Computed values

Task: estimate the HSE06 on r2SCAN geometries result for InGaZnO4 (R3m) with Re on 11.1% of the In sites (1.4×10²¹ cm⁻³) (crystal with Ga and Zn in separate layers, periodic array of neutral dopants, at the undoped r2SCAN lattice, no spin-orbit coupling) (remark: not checked against measurements).
Answer: Fermi level position above the CBM (pristine host, same electron density, compensating jellium) 1.374 eV

Q: What does HSE06 on r2SCAN geometries give for CdSe:Br (wurtzite, P63mc) with Br_Se on 6.25% of the Se sublattice, 1.1×10²¹ cm⁻³ (periodic doping, neutral charge state, lattice vectors held at pristine r2SCAN+rVV10 values, SOC off) (remark: not checked against measurements)?
A: The Fermi level position above the conduction band edge of the undoped host in the rigid-band approximation (RBA) at the same electron count is 1.535 eV and the electronic density of states at EF from the undoped band structure, rigidly filled with the same number of conduction electrons is 2e+21 per eV per cm³.

Q: What does r²SCAN give for R-3c α-Ga2O3 with 1.56% Ta_Ga (Ta concentration 6.5×10²⁰ cm⁻³) (neutral-dopant supercell, cell held at the pristine r2SCAN lattice, point symmetry 1 at the site, spin-orbit coupling omitted) (remark: not checked against measurements; another form is close in energy, and other methods may prefer it)?
A: The Fermi level position above the CBM (pristine host, same electron density, compensating jellium) is 0.885 eV.

Q: What does LAK on r2SCAN geometries give for orthorhombic Pmc2₁ MgZnO2 with Ce at 2.6×10²¹ cm⁻³ on 12.5% of Mg sites (ordered alloy phase, periodic dopants in the neutral charge state, undoped r2SCAN lattice vectors, spin-orbit effects omitted) (remark: not checked against measurements)?
A: The Fermi level position above the CBM (pristine host, same electron density, compensating jellium) is 1.561 eV.

Task: estimate the TASK on r2SCAN geometries result for InN:O (P6₃mc) with [O] = 8.9×10²⁰ cm⁻³ (2.78% of N sites) (without spin-orbit coupling, periodic arrangement of neutral dopant atoms, undoped bulk r2SCAN cell dimensions) (remark: not checked against measurements).
Answer: Fermi level position above the CBM (pristine host, same electron density, compensating jellium) 1.546 eV

Task: estimate the TASK on r2SCAN geometries result for β-Ga2O3 (C2/m) with P on 1.67% of the Ga sites (6.3×10²⁰ cm⁻³) (periodic array of neutral dopants, site beside 4 O, at the undoped r2SCAN lattice, site symmetry m, no spin-orbit coupling) (remark: not checked against measurements).
Answer: Fermi level position above the conduction band edge of the undoped host in the rigid-band approximation (RBA) at the same electron count 1.135 eV and electronic density of states at EF from the undoped band structure, rigidly filled with the same number of conduction electrons 2.1e+21 per eV per cm³

Task: estimate the LAK on r2SCAN geometries result for InAlP2 (P-4m2) with 6.25% of the P sites occupied by S (1.4×10²¹ cm⁻³) (ordered alloy phase, periodic dopants in the neutral charge state, undoped r2SCAN lattice vectors, spin-orbit effects omitted) (remark: not checked against measurements; the Fermi level is uncertain; the sampled k-points may miss some valleys).
Answer: EF − EC 0.348 eV

Task: estimate the r²SCAN result for crystalline BAs (F-43m) containing 3.12 Se_As impurities per hundred As sites (1.1×10²¹ cm⁻³) (without spin-orbit coupling, periodic arrangement of neutral dopant atoms, undoped bulk r2SCAN cell dimensions) (remark: not checked against measurements).
Answer: Fermi level position above the conduction band edge of the undoped host in the rigid-band approximation (RBA) at the same electron count 0.301 eV and electronic density of states at EF from the undoped band structure, rigidly filled with the same number of conduction electrons 6.7e+21 per eV per cm³

Task: estimate the HSE06 on r2SCAN geometries result for hydrogen-doped α-Ga2O3 (R-3c), 2.08% O-site substitution, 1.3×10²¹ cm⁻³ (without spin-orbit coupling, periodic arrangement of neutral dopant atoms, undoped bulk r2SCAN cell dimensions) (remark: not checked against measurements).
Answer: Fermi level position above the CBM (pristine host, same electron density, compensating jellium) 1.335 eV

Task: estimate the r²SCAN result for In2O3 (Ia-3) at a substitutional Br doping level of 1.9×10²¹/cm³ (4.17% of O positions) (without spin-orbit coupling, periodic arrangement of neutral dopant atoms, undoped bulk r2SCAN cell dimensions) (remark: not checked against measurements).
Answer: Fermi level position above the conduction band edge of the undoped host in the rigid-band approximation (RBA) at the same electron count 1.691 eV and electronic density of states at EF from the undoped band structure, rigidly filled with the same number of conduction electrons 2.4e+21 per eV per cm³

Q: What does r²SCAN give for Si-substituted InAlP2 (P-4m2, 6.25% of Al atoms replaced, dopant density 6.8×10²⁰ cm⁻³) (ordered alloy phase, periodic dopants in the neutral charge state, undoped r2SCAN lattice vectors, spin-orbit effects omitted) (remark: not checked against measurements; the sampled k-points may miss some valleys)?
A: The Fermi level position above the CBM (pristine host, same electron density, compensating jellium) is 0.267 eV.

Task: estimate the LAK on r2SCAN geometries result for InN (P63mc) with Ge on 2.78% of the In sites (8.9×10²⁰ cm⁻³) (periodic array of neutral dopants, at the undoped r2SCAN lattice, no spin-orbit coupling) (remark: not checked against measurements).
Answer: Fermi level position above the conduction band edge of the undoped host in the rigid-band approximation (RBA) at the same electron count 1.516 eV and electronic density of states at EF from the undoped band structure, rigidly filled with the same number of conduction electrons 1.6e+21 per eV per cm³